Simulation summary

According to r2SCAN, OsAs$_2$Se (Pnnm) has a shear modulus G of 90 GPa and a modulus of elasticity of 216 GPa. According to r2SCAN+U, Ba$_2$Ga$_2$O$_5$ (Imma) has a density ρ of 6.31 g/cm³. According to r2SCAN, Hf$_5$O$_9$S (P2$_1$/c) has a calculated bandgap of 2.67 eV. At the r2SCAN level, Mn5Al2B2 (Cmce) shows a density ρ of 5.67 g/cm³, an energy above the lowest-energy combination of other phases of 108 meV atom⁻¹, an E$_{coh}$ per atom of 4.22 eV/atom and a DOS at the Fermi level of 0.38 per eV per atom.